Computed values

GaInO4Zn (R3m), Li(i) defect, under the most favourable growth conditions for the dopant, Δμ_Li = -1.93 eV relative to the elemental phase / r2SCAN with HSE06 band edges + a hydrogenic model with r2SCAN's band mass (remark: a lower state may be missing; not checked against measurements) / energy of formation for net charge 0 with the electron chemical potential at the VBM: 1.27 eV
HfO4Zr (P-1), Y(Zr) defect, ordered alloy, under the most favorable growth conditions for the defect, Δμ_Y = -8.3 eV and Δμ_Zr = -9.04 eV relative to the elemental phases / r2SCAN with HSE06 band edges (remark: not checked against measurements) / energy of formation for net charge +1 with the electron chemical potential at the VBM: 1.32 eV / energy of formation for net charge -1 with the electron chemical potential at the VBM: 2.76 eV / formation energy with the Fermi level at midgap: 0.07 eV
N2OSi2 (Cmc21), Ni(i) defect, under the most favourable growth conditions for the dopant, Δμ_Ni = -0.02 eV relative to the elemental phase / r2SCAN with HSE06 band edges (remark: a lower state may be missing; not checked against measurements) / energy of formation for net charge +1 with the electron chemical potential at the VBM: -0.10 eV / energy of formation for net charge 0 with the electron chemical potential at the VBM: 3.67 eV / energy of formation for net charge -1 with the electron chemical potential at the VBM: 8.54 eV / energy of formation for net charge -2 with the electron chemical potential at the VBM: 13.66 eV / formation energy with the Fermi level at midgap: 3.21 eV
Al3N4Y (Cm), Ge(Y) defect, ordered alloy, under the most favorable growth conditions for the defect, Δμ_Ge = 0 eV and Δμ_Y = -2.89 eV relative to the elemental phases / r2SCAN with HSE06 band edges + a hydrogenic model with r2SCAN's band mass (remark: the host itself is unstable; the chemical potentials are unsure; not checked against measurements) / energy of formation for net charge 0 with the electron chemical potential at the VBM: -0.27 eV
α-AlF3 (R-3c), Sn on Al's site, in the growth that favours it most, with chemical potentials relative to the elements of -1.57 eV for Sn and -6.64 eV for Al / r2SCAN with HSE06 band edges (remark: not checked against measurements) / energy of formation for net charge +1 with the electron chemical potential at the VBM: -4.24 eV / energy of formation for net charge 0 with the electron chemical potential at the VBM: 2.22 eV / energy of formation for net charge -1 with the electron chemical potential at the VBM: 9.02 eV / formation energy with the Fermi level at midgap: 1.01 eV
B-Nb2O5, P(O) defect, Wyckoff site 4e with 2 Nb neighbors at an average distance of 1.93 Å, under the growth conditions most favorable to the defect, Δμ_P = -1 eV and Δμ_O = -3.19 eV relative to the elemental phases / r2SCAN with HSE06 band edges (remark: a lower state may be missing; an unsure finite-size correction; not checked against measurements) / energy of formation for net charge +7 with the electron chemical potential at the VBM: -18.54 eV / formation energy with the Fermi level at midgap: -4.32 eV
cubic Sc2O3 (Ia-3), interstitial Cr, with the pure elements as reservoirs / hybrid DFT (HSE06) (remark: a lower state may be missing; a hybrid suits this metal reservoir poorly; not checked against measurements) / energy of formation for net charge 0 with the electron chemical potential at the VBM: 4.89 eV
rutile O2Ti (P42/mnm), B(i) defect, under the most favourable growth conditions for the dopant, Δμ_B = -0.83 eV relative to the elemental phase / r2SCAN with HSE06 band edges (remark: a lower state may be missing; not checked against measurements) / energy of formation for net charge +3 with the electron chemical potential at the VBM: -8.86 eV / formation energy with the Fermi level at midgap: -3.79 eV
AlAs4In3 (P-43m), C(i) defect, ordered phase of the alloy, optimal growth conditions for incorporation, C chemical potential 0 eV relative to its elemental reference / r2SCAN+rVV10 with HSE06 band edges (remark: a lower state may be missing; the defect may not keep this charge in a larger cell; not checked against measurements) / energy of formation for net charge +3 with the electron chemical potential at the VBM: 4.69 eV
MgO (Fm-3m), Y(Mg) defect, optimal growth conditions for doping, Y at -0.77 eV and Mg at 0 eV on a chemical-potential scale where the pure elements are 0 / r2SCAN with HSE06 band edges (remark: not checked against measurements) / energy of formation for net charge +1 with the electron chemical potential at the VBM: -2.91 eV / formation energy with the Fermi level at midgap: 0.36 eV
γ-InSe (R3m), Al(i) defect, under the most favourable growth conditions for the dopant, Δμ_Al = -0.72 eV relative to the elemental phase / r2SCAN+rVV10 with HSE06 band edges (remark: a lower state may be missing; the defect may not keep this charge in a larger cell; not checked against measurements) / energy of formation for net charge +2 with the electron chemical potential at the VBM: 0.81 eV
wurtzite GaN (P63mc), Na on Ga's site, in the growth that favours it most, with chemical potentials relative to the elements of -0.15 eV for Na and -0.27 eV for Ga / r2SCAN with HSE06 band edges + a polaron self-interaction correction (remark: not checked against measurements) / energy of formation for net charge -1 with the electron chemical potential at the VBM: 6.03 eV
ordered inverse spinel O4SnZn2 (P4122), Si(Zn) defect, 4c site, 4 O neighbors, mean distance 1.99 Å, chemical potentials giving the lowest formation energy: Δμ(Si) = -3.68 eV, Δμ(Zn) = -0.48 eV (elemental references) / r2SCAN with HSE06 band edges + a hydrogenic model with r2SCAN's band mass (remark: not checked against measurements) / energy of formation for net charge +1 with the electron chemical potential at the VBM: -1.12 eV / energy of formation for net charge 0 with the electron chemical potential at the VBM: 2.12 eV
zinc-blende InP (F-43m), Sb on In's site, in the growth that favours it most, with chemical potentials relative to the elements of 0 eV for Sb and -0.71 eV for In / r2SCAN+rVV10 with HSE06 band edges (remark: not checked against measurements) / energy of formation for net charge +2 with the electron chemical potential at the VBM: -0.11 eV / energy of formation for net charge +1 with the electron chemical potential at the VBM: 0.62 eV / energy of formation for net charge 0 with the electron chemical potential at the VBM: 1.76 eV / energy of formation for net charge -1 with the electron chemical potential at the VBM: 3.71 eV / formation energy with the Fermi level at midgap: 1.31 eV
zircon-type HfO4Si, Zn(Si) defect, optimal growth conditions for doping, Zn at -2.18 eV and Si at -7.1 eV on a chemical-potential scale where the pure elements are 0 / r2SCAN with HSE06 band edges (remark: not checked against measurements) / energy of formation for net charge -2 with the electron chemical potential at the VBM: 8.18 eV / formation energy with the Fermi level at midgap: 0.94 eV
BN (F-43m), As(i) defect, under the most favourable growth conditions for the dopant, Δμ_As = 0 eV relative to the elemental phase / r2SCAN with HSE06 band edges (remark: a lower state may be missing; not converged with the cell's size; the guest may have taken a host atom's site; not checked against measurements) / energy of formation for net charge +1 with the electron chemical potential at the VBM: 14.75 eV / energy of formation for net charge 0 with the electron chemical potential at the VBM: 17.75 eV / energy of formation for net charge -1 with the electron chemical potential at the VBM: 21.06 eV / formation energy with the Fermi level at midgap: 17.65 eV
Al5O12Y3 garnet, Na(Y) defect, optimal growth conditions for doping, Na at -2.44 eV and Y at -8.43 eV on a chemical-potential scale where the pure elements are 0 / r2SCAN with HSE06 band edges (remark: not checked against measurements) / energy of formation for net charge -2 with the electron chemical potential at the VBM: 6.87 eV / formation energy with the Fermi level at midgap: 0.62 eV
2H-MoS2 (P63/mmc), H(i) defect, under the most favourable growth conditions for the dopant, Δμ_H = -0.71 eV relative to the elemental phase / r2SCAN+rVV10 with HSE06 band edges (remark: not checked against measurements) / energy of formation for net charge +1 with the electron chemical potential at the VBM: 1.27 eV / energy of formation for net charge 0 with the electron chemical potential at the VBM: 2.26 eV / energy of formation for net charge -1 with the electron chemical potential at the VBM: 3.42 eV / formation energy with the Fermi level at midgap: 2.01 eV
2H-MoSe2, Na(i) defect, under the most favourable growth conditions for the dopant, Δμ_Na = -1.39 eV relative to the elemental phase / r2SCAN+rVV10 with HSE06 band edges + a hydrogenic model with r2SCAN's band mass (remark: a lower state may be missing; not checked against measurements) / energy of formation for net charge 0 with the electron chemical potential at the VBM: 1.74 eV
4H-CSi, Al(i) defect, under the most favourable growth conditions for the dopant, Δμ_Al = 0 eV relative to the elemental phase / r2SCAN with HSE06 band edges (remark: a lower state may be missing; not checked against measurements) / energy of formation for net charge +2 with the electron chemical potential at the VBM: 3.63 eV / energy of formation for net charge +1 with the electron chemical potential at the VBM: 5.93 eV
wurtzite OZn, Sb(Zn) defect, optimal growth conditions for doping, Sb at 0 eV and Zn at -0.92 eV on a chemical-potential scale where the pure elements are 0 / r2SCAN with HSE06 band edges + a hydrogenic model with r2SCAN's band mass (remark: not checked against measurements) / energy of formation for net charge 0 with the electron chemical potential at the VBM: 1.87 eV
Ge4SSe3 (P-1), B(Ge) defect, ordered alloy, 3-fold Se-coordinated 2i site, mean neighbor distance 2.55 Å, growth limit where the defect forms most readily, μ − μ(element) = -0.38 eV for B and 0 eV for Ge / r2SCAN+rVV10 with HSE06 band edges (remark: not checked against measurements) / energy of formation for net charge +1 with the electron chemical potential at the VBM: 1.09 eV / energy of formation for net charge -1 with the electron chemical potential at the VBM: 3.06 eV / formation energy with the Fermi level at midgap: 1.81 eV
Al7N8Sc (Cm), P(Sc) defect, ordered alloy, under the most favorable growth conditions for the defect, Δμ_P = -0.12 eV and Δμ_Sc = -3.27 eV relative to the elemental phases / r2SCAN with HSE06 band edges (remark: the host itself is unstable; the chemical potentials are unsure; not checked against measurements) / energy of formation for net charge +2 with the electron chemical potential at the VBM: -6.18 eV / energy of formation for net charge 0 with the electron chemical potential at the VBM: 2.42 eV / formation energy with the Fermi level at midgap: -0.84 eV
diamond cubic Si (Fd-3m), C(Si) defect, optimal growth conditions for doping, C at -0.59 eV and Si at 0 eV on a chemical-potential scale where the pure elements are 0 / r2SCAN with HSE06 band edges (remark: the defect may not keep this charge in a larger cell; not checked against measurements) / energy of formation for net charge -1 with the electron chemical potential at the VBM: 3.69 eV